formula	symmetry	system	method	remark	result
CuInGeO4	Cc	Cr substituting for Ge, 1 in 4	r2SCAN+rVV10	-	ΔE_sub -0.55 eV
Ir2Si(100) surface	Pnma	thickness t = 10.5 Å	r2SCAN+SOC	-	vacuum work function 4.94 eV
Mg2Zn3SSe4(010) surface	Cm	thickness t = 8.1 Å	LDA	-	electron affinity (EA) 4.00 eV
Y2Se3(0001) surface	R-3c	thickness t = 9.6 Å	r2SCAN	-	ionization potential 7.02 eV
CaRu2Zn2B	P4/mmm	Cu substituting for Ru, 1 in 8	LDA	-	density of states N(E) averaged over approximately EF ± 0.4 eV 0.517 states/eV per atom
Ti5GeSb2(101) surface	I4/mcm	thickness t = 4.6 Å	r2SCAN+D3(BJ)-ATM	-	density of states N(E) averaged over approximately EF ± 0.2 eV 1.160 states/eV per atom
Ta2SnO6(010) surface	C2/m	thickness t = 5.8 Å	HSE06	-	ionization potential 6.55 eV
MoNCl3	P-1	freestanding sheet, 2 layers thick	N12	-	ionization potential 7.61 eV
HfNb2VN4	P3m1	neutral Nb-on-V antisite, 32-atom cell, from the pure elements	HSE06	doubtful: it includes the strain energy of another functional's geometry	formation energy -0.87 eV
BaCaMgAu2	I-4m2	-	r2SCAN	-	a 4.630 Å; lattice constant c 13.09 Å
RhAg2F8(100) surface	C2/m	thickness t = 4.8 Å	AM05	-	magnetization M 0.18 μ_B/atom
MgIn2GeO6	R3	neutral antisite In on the Mg sublattice, vs. pure elements, 40 atoms/cell	HSE06	doubtful: it includes the strain energy of another functional's geometry	formation energy 4.54 eV
CaIrO3-type NaCoF3	-	-	HSE06	-	theoretical band gap 4.88 eV
IrRh3	I4/mmm	-	PBEsol	-	atomic volume 13.6 Å³/atom
In3Al2AsSb4(100) surface	I-4m2	thickness t = 8.9 Å	PBEsol	-	surface energy γ 0.48 J m⁻²
HfTiCo2Cu2Al2	P-4m2	neutral antisite Al on the Cu sublattice, vs. pure elements, 32 atoms/cell	PBEsol	-	formation energy -0.08 eV
MnCo2Ge	Fm-3m	Ga at the Mn position, 1/8 substitution	optB86b-vdW	doubtful: the average over energy may be far from the value at the Fermi level itself, and can even change the other way	degree of spin polarisation around EF 51.67 %
Hf3PdNi2Al3	P-62m	(10-10) surface, 18.0 Å film	r2SCAN	-	mean nearest-neighbour (NN) spacing 2.572 Å; film thickness (nucleus to nucleus) 16.67 Å; minimum atomic pair distance r_min 2.499 Å
Ga5AlN6	C222	neutral F interstitial defect, vs. pure elements, 24 atoms/cell	SevenNet-0 (machine-learned potential)	-	formation energy 0.62 eV
WSiGe	P3212	-	r2SCAN	-	Debye temperature from elastic wave velocities 475.2 K
Zr3Ni2Si4(110) surface	C2/m	thickness t = 10.8 Å	LDA	doubtful: it includes the strain energy of another functional's geometry	surface energy γ 2.28 J m⁻²
MnFeGa(110) surface	I4mm	thickness t = 5.5 Å	HSE06	-	theoretical band gap 0.00 eV
SrYIr4	F-43m	neutral antisite Ir on the Y sublattice, vs. pure elements, 24 atoms/cell	AM05	doubtful: it includes the strain energy of another functional's geometry	formation energy 4.94 eV
Ni3In	Pm-3m	-	LDA	-	density of states N(E) averaged over approximately EF ± 0.4 eV 1.278 states/eV per atom; degree of spin polarisation around EF -20.99 %; maximum local spin moment 0.190 Bohr magnetons